La2Ni4AlP3 (space group P-4m2), neutral La vacancy, pure-element reservoirs, 30-atom supercell by PET-OMAD-S (machine-learned potential) => E_f 4.08 eV
Hf6VSb2 (space group P31m), neutral Sb vacancy, 27-atom cell, from the pure elements by MACE-MPA-0 (machine-learned potential) => E_f 3.38 eV
Ti3Nb3Ir2 (space group R32), neutral antisite Ir on the Ti sublattice, pure-element reservoirs, 32-atom supercell by HSE06 hybrid DFT (remark: doubtful: it includes the strain energy of another functional's geometry) => E_f -0.50 eV
La3Pt2NiZn3 (space group P-62m), neutral antisite Pt on the Zn sublattice, pure-element reservoirs, 27-atom supercell by r²SCAN+rVV10+SOC (remark: doubtful: it includes the strain energy of another functional's geometry) => E_f -0.85 eV
nickel metasilicate (space group C2/c), neutral O vacancy (site 3 of 3), pure-element reservoirs, 40-atom supercell by r2SCAN meta-GGA => E_f 5.73 eV
BaTiNiAs2 (space group I-4m2), neutral antisite Ni on the Ti sublattice, pure-element reservoirs, 25-atom supercell by r2SCAN meta-GGA => E_f 2.01 eV
MgLa2Au3Ga4 (space group P-4m2), neutral La vacancy, 30-atom cell, from the pure elements by r2SCAN meta-GGA => E_f 4.24 eV
Hf3NbS8 (space group P-3m1), neutral S interstitial, pure-element reservoirs, 36-atom supercell by rVV10 => E_f 1.53 eV
FrAsH (space group C2/m), neutral F in an interstitial position, pure-element reservoirs, 36-atom supercell by MS1 (remark: doubtful: it includes the strain energy of another functional's geometry) => E_f -3.49 eV
W2MoCrN4 (space group P-6m2), neutral W vacancy, pure-element reservoirs, 32-atom supercell by GGA-PBEsol => E_f -0.07 eV
NbMoCoAl9 (space group P312), neutral antisite Nb on the Al sublattice (site 1 of 4), pure-element reservoirs, 36-atom supercell by r2SCAN meta-GGA (remark: doubtful) => E_f -0.42 eV
Ti3WSi8 (space group C222), neutral Si vacancy (next to 5 Si, 4 Ti and 1 W), pure-element reservoirs, 24-atom supercell by GAM => E_f 4.92 eV
Ti2MoBi (space group P4/mmm), neutral antisite Mo on the Ti sublattice, pure-element reservoirs, 32-atom supercell by DFT-LDA (remark: doubtful: it includes the strain energy of another functional's geometry) => E_f 1.35 eV
Mn4SnSb3 (space group P-6m2), neutral antisite Sb on the Mn sublattice (next to 2 Mn, 3 Sb and 3 Sn), pure-element reservoirs, 32-atom supercell by r2SCAN meta-GGA (remark: doubtful) => E_f 1.61 eV
Mg3ZrIr4 (space group Im-3m), neutral Zr vacancy, pure-element reservoirs, 32-atom supercell by mBEEF (remark: doubtful: it includes the strain energy of another functional's geometry) => E_f 6.36 eV
Al6PAs5 (space group P-4m2), neutral Al interstitial, 48-atom cell, from the pure elements by r2SCAN meta-GGA => E_f 4.29 eV
gallium diiodide (space group C2), neutral I vacancy (site 2 of 2), 48-atom host supercell, I-rich regime by GGA-PBEsol => E_f 2.03 eV
HgZn3Se3Te (space group P3m1), neutral O in an interstitial position, pure-element reservoirs, 32-atom supercell by HSE06 hybrid DFT (remark: doubtful: it includes the strain energy of another functional's geometry) => E_f 0.91 eV
RuCo2Cu (space group I-4m2), neutral antisite Ru on the Cu sublattice, pure-element reservoirs, 36-atom supercell by PET-OMat-S (machine-learned potential) => E_f -0.32 eV
Zr2TiNbN4 (space group P4mm), neutral Ti vacancy, pure-element reservoirs, 32-atom supercell by GGA-PBEsol (remark: doubtful) => E_f 2.87 eV
Ti3CN2 (space group P4/nmm), neutral N vacancy (site 2 of 2), pure-element reservoirs, 48-atom supercell by r2SCAN meta-GGA => E_f 3.08 eV
Na16Ba6N (space group Im-3m), neutral Ba-on-Na antisite (6-fold site), 46-atom cell, from the pure elements by r2SCAN meta-GGA => E_f 0.46 eV
MgCd4Zn3O8 (space group P3m1), neutral Zn vacancy (site 1 of 3), 48-atom cell, from the pure elements by HSE06 hybrid DFT (remark: doubtful: it includes the strain energy of another functional's geometry) => E_f 6.56 eV
CdInGaSe2Te2 (space group C2), neutral Te vacancy, 35-atom cell, from the pure elements by r2SCAN meta-GGA => E_f 2.19 eV